At the r2SCAN meta-GGA level, the (01-16) surface of Ga2HfSe4 in P3m1 (remark: may be polar) shows a surface energy of 0.49 J/m².